Calculated properties

Ba$_{3}$BO$_{4}$F [I4/mcm, tetragonal] by r2SCAN → high-frequency relative permittivity 3.72, lowest optical phonon frequency at Γ -60 cm-1, highest Γ-point phonon frequency including LO–TO splitting 882 cm-1
NiAu3O6 [P3121] by r2SCAN+U → G-modulus 22 GPa, Young's modulus 59 GPa
monoclinic tungstia [P2$_{1}$/c, monoclinic] by r2SCAN → G-modulus 52 GPa, Young's modulus 107 GPa
Cs$_{4}$Cu$_{6}$O$_{5}$ [P6$_{3}$/m, hexagonal] by r2SCAN+U → theoretical band-gap energy 1.82 eV
Ta3B4 [Immm] by r2SCAN with the coupling to phonons → electronic heat capacity coefficient γ$_{el}$ (r2SCAN functional) 5.43 mJ/(mol K²)
Ti$_{3}$Mo$_{4}$C$_{7}$ [R$\bar{3}$m, rhombohedral], spin-orbit: if heavy by r2SCAN → r2SCAN square-wire resistivity ρ (w = 8 nm, T = 300 K, any SOC correction included) 57.6 μΩ-cm
Na$_{2}$ScIn$_{3}$Te$_{6}$ [I4/mcm, tetragonal] by r2SCAN+rVV10 → theoretical band-gap energy 1.23 eV
Re$_{2}$GaGe$_{2}$Si [P4mm, tetragonal] by r2SCAN → enthalpy of formation 0.02 eV atom⁻¹